Task: estimate the HSE06 result for the C(O) defect in magnesium oxide (MgO) (charge +2, spin 1, about C2v symmetry, nucleus: Mg with 5 O at 2.01 to 2.14 Å and 1 C at 2.29 Å, 2.29 Å from the atom with the most spin, mean of 2 alike) (remark: this charge is never the stable one; the isotropic part lacks core polarization).
Answer: smallest-magnitude principal value of the ²⁵Mg hyperfine tensor -4.08 MHz, principal value of A(²⁵Mg) with the second-largest magnitude -4.10 MHz and largest-magnitude principal value of the ²⁵Mg hyperfine tensor -7.19 MHz